DFT results

r2SCAN+rVV10 gives Ru(EtCp)2 adsorbed on Ru(0001), with a full layer of H in fcc hollows (undissociated, 0.99 molecules/nm²) a shortest nonbonded distance from adsorbate H to surface Ru of 2.90 Å.